r²SCAN run on monoclinic Ga₃Sn intermetallic [Cm], Ga-site Cd (Cd_Ga) (site 1 of 3), substitution level 1/24 finished: density of states within about 0.4 eV of the Fermi energy = 0.259 states/eV per atom
GGA-PBE run on hexagonal Li₄Sr intermetallic [P6₃/mmc], neutral missing Sr atom (v_Sr), periodic cell with 30 atoms finished: density of states within about 0.4 eV of the Fermi energy = 0.625 states/eV per atom
GGA-PBE run on PdPt3Ge2Si2 [Pm] finished: density of states within about 0.4 eV of the Fermi energy = 0.258 states/eV per atom
optB88-vdW run on Mo [Im-3m], W substituting for Mo, 12.5% W finished: density of states within about 0.4 eV of the Fermi energy = 0.615 states/eV per atom
PBE+D2 run on trigonal ordered NbS₀.₅Se₁.₅ [P3m1] (remark: doubtful) finished: density of states within about 0.4 eV of the Fermi energy = 0.704 states/eV per atom
LDA run on monoclinic titanium tin selenide TiSnSe₄ [P2/m], Sn-site Ga (Ga_Sn), substitution level 1/4 finished: density of states within about 0.4 eV of the Fermi energy = 0.374 states/eV per atom
r2SCAN+rVV10 run on trigonal GeSi₄C [P3m1] finished: density of states within about 0.4 eV of the Fermi energy = 0.082 states/eV per atom
GGA-PBE run on Rh2Ni3Al10 [P4/mmm] finished: density of states within about 0.4 eV of the Fermi energy = 0.427 states/eV per atom
r2SCAN+SOC run on Ti3Hf2C2N3 [R3m], W substituting for Hf (site 1 of 2), 1 in 8 finished: density of states within about 0.4 eV of the Fermi energy = 0.315 states/eV per atom
WC run on monoclinic ordered Ta₀.₃₇₅Nb₀.₆₂₅N [Pm], Nb-site Pb (Pb_Nb) (site 5 of 5), dopant: Pb, 10% finished: density of states within about 0.4 eV of the Fermi energy = 0.225 states/eV per atom
GGA-PBEsol run on monoclinic GeCSi₃ [Cm] finished: density of states within about 0.4 eV of the Fermi energy = 0.088 states/eV per atom
GGA-PBEsol run on monoclinic ordered W₀.₅Mo₀.₅P₁.₅As₀.₅ [Cm], neutral missing P atom (v_P) (next to 1 P), periodic cell with 36 atoms finished: density of states within about 0.4 eV of the Fermi energy = 0.349 states/eV per atom
r²SCAN run on monoclinic ordered HfTa₁.₅Nb₀.₅C₃ [P2/m] finished: density of states within about 0.4 eV of the Fermi energy = 0.282 states/eV per atom
r²SCAN run on 6R-CaSi₂, Ca-site Sr (Sr_Ca), substitution level 1/8 finished: density of states within about 0.4 eV of the Fermi energy = 0.146 states/eV per atom
GGA-PBEsol run on tetragonal barium tantalum tin oxide Ba₂TaSnO₆ [P4/mmm], Ba-site K (K_Ba), dopant: K, 25% finished: density of states within about 0.4 eV of the Fermi energy = 0.076 states/eV per atom
GFN1-xTB (tight binding) run on TiMoS2Se2 [P3m1], neutral Mo interstitial, 24-atom cell finished: density of states within about 0.4 eV of the Fermi energy = 0.833 states/eV per atom
GGA-PBE run on orthorhombic ordered Ta₀.₅Nb₀.₅N [Pmm2], -1% in-plane biaxial strain, (010)-oriented (hexagonal parent {11-20}) finished: density of states within about 0.4 eV of the Fermi energy = 0.092 states/eV per atom
r²SCAN run on PdNi7Ge4Si4 [Pm] finished: density of states within about 0.4 eV of the Fermi energy = 0.292 states/eV per atom
r²SCAN run on trigonal CSi₃ [P3m1], neutral missing Si atom (v_Si) (next to 3 C), periodic cell with 36 atoms finished: density of states within about 0.4 eV of the Fermi energy = 0.115 states/eV per atom
GGA-PBEsol run on orthorhombic MoSeTe [Pmn2₁] finished: density of states within about 0.4 eV of the Fermi energy = 0.341 states/eV per atom
vdW-DF-C09 run on In2GaAlSb3As [Cm] finished: density of states within about 0.4 eV of the Fermi energy = 0.061 states/eV per atom, mixing enthalpy with respect to R3m In₂GaAlSb₄ and R3m In₂GaAlAs₄ = 29.35 meV per atom
GGA-PBEsol run on trigonal titanium tantalum aluminum carbide Ti₃Ta₃Al₂C₄ [P3m1], Ti-site vanadium (site 1 of 3), dopant: V, 16.7% finished: density of states within about 0.4 eV of the Fermi energy = 0.372 states/eV per atom
GGA-PBE run on trigonal Ta₂VSi₃C₆ [P3m1], C-site N (N_C) (next to 3 Si and 1 V), dopant: N, 4.17% finished: density of states within about 0.4 eV of the Fermi energy = 0.404 states/eV per atom, spin polarization P close to the Fermi level = 10.66 %, highest spin magnetic moment among all atomic sites = 0.583 Bohr magnetons
GGA-PBE run on hexagonal BaPt₅ intermetallic [P6/mmm], Pt-site Ag (Ag_Pt) (6-fold site), dopant: Ag, 3.33% (remark: doubtful: the average over energy may be far from the value at the Fermi level itself, and can even change the other way) finished: density of states within about 0.4 eV of the Fermi energy = 0.725 states/eV per atom
GGA-PBE run on tetragonal yttrium titanium silicide YTiSi [P4/nmm] finished: density of states within about 0.4 eV of the Fermi energy = 1.064 states/eV per atom
vdW-DF-C09 run on monoclinic Na₆ZnSn₂ intermetallic [C2/m], Sn-site Sb (Sb_Sn), dopant: Sb, 12.5% finished: density of states within about 0.4 eV of the Fermi energy = 0.170 states/eV per atom
LDA run on FeCoPt2 [Cmmm] finished: density of states within about 0.4 eV of the Fermi energy = 1.148 states/eV per atom, spin polarization P close to the Fermi level = -36.33 %, highest spin magnetic moment among all atomic sites = 2.780 Bohr magnetons
GGA-PBE run on cubic molybdenum cobalt silicide MoCoSi [F-43m], neutral antisite Si on the Mo sublattice (Si_Mo), periodic cell with 24 atoms (remark: doubtful) finished: density of states within about 0.4 eV of the Fermi energy = 0.885 states/eV per atom
GGA-PBEsol run on SnGeSb4Te8 [P-1] finished: density of states within about 0.4 eV of the Fermi energy = 0.453 states/eV per atom
GGA-PBE run on WTi3O8 [Cmmm] (remark: doubtful) finished: density of states within about 0.4 eV of the Fermi energy = 0.497 states/eV per atom, spin polarization P close to the Fermi level = 16.98 %
LDA run on rhombohedral cobalt copper sulfide CoCu₅S₈ [R-3m] finished: density of states within about 0.4 eV of the Fermi energy = 0.755 states/eV per atom
LDA (VWN) run on monoclinic NbWSe₃Te [Pm] finished: density of states within about 0.4 eV of the Fermi energy = 0.427 states/eV per atom